According to r²SCAN+U, KU3O9 (space group Cmmm) has an electron effective mass along the a axis of 16 m0 and a me*[001] of 24 m0. At the r2SCAN meta-GGA level, La5Y5Sc2 (space group C2/m) shows a V/N of 34 Å^3/atom.